Q: What does GFN1-xTB (tight binding) give for ordered Sn$_{0.25}$Ge$_{1.75}$C (P3m1, #156)?
A: The calculated band gap is 0.0 eV.

Task: estimate the DFT (PBE) result for Al$_2$Te$_3$ (R3, #146).
Answer: calculated band gap 0.7 eV
In experiments on Al2Te3 (phase not stated), the band gap is 2.4 eV.